Calculated properties

DFT-PBEsol gives an atomically thin sheet of HgSbSeS2 a lattice parameter a of 6.475 angstrom, a unit-cell edge length b of 6.523 angstrom, an average nearest-neighbor distance ⟨d_NN⟩ of 2.415 angstrom, a separation of the outermost nuclei along the surface normal of 5.308 angstrom, a d_min(S–first shell) of 2.364 angstrom and a distance from S to its farthest first-shell neighbor of 2.711 angstrom.